When SrZn2O3 in Immm is calculated with rigid-ion Morse (force field), the Hill-averaged shear modulus G_H is 59.79 GPa, the E_Hill is 154.6 GPa, the ν_H is 0.293, the longitudinal acoustic velocity (polycrystalline average) is 5.786 km s⁻¹, the transverse sound velocity v_t of the polycrystalline aggregate is 3.129 km s⁻¹ and the θ_D from elastic constants is 453.2 K.

We ran GGA-PBEsol on C4SiTa2W in P3m1 (biaxially strained by -0.8% in the (0001) plane) (remark: without LO-TO splitting) and found that its maximum zone-center phonon frequency (no LO-TO splitting) is 737 cm^-1.